DFT results

| crystal | system | functional | remark | relative stacking energy (AbA BcB set to zero) [meV per unit cell] | perpendicular distance between facing atomic planes of neighbouring layers [Å] |
|---|---|---|---|---|---|
| a bilayer of MoSSe (Se-Mo-S from the bottom) on MoSSe (S-Mo-Se from the bottom) midway between AbA BcB and AbA CaC stacking | at +4% biaxial strain, sites lettered from the bottom, anions in capitals | rev-vdW-DF2 | not checked against measurements; sensitive to the choice of valence shells | 18.50 | 3.257 |
| WSSe bilayer halfway between AbA BcB and AbA CaC stacking, lower layer Se-W-S and upper layer S-W-Se from the bottom | at +2% biaxial strain, sites lettered from the bottom, anions in capitals | rev-vdW-DF2 | not checked against measurements; sensitive to the choice of valence shells | 17.96 | 3.098 |